Calculated properties

ωB97X-D3(BJ) run on gaseous OsI3⁺, triplet, cation of: osmium triiodide finished: central atom–ligand distance d(Os–I) = 2.417 Å, I–Os–I valence angle = 120 °
ωB97M-V//ωB97X-D3(BJ) run on the gas-phase dissociation Mo(NtBu)(OH)⁺ → Mo(OH) + NtBu⁺ (rearranged) (remark: not checked against measurements) finished: dissociation energy at 0 K = 3.76 eV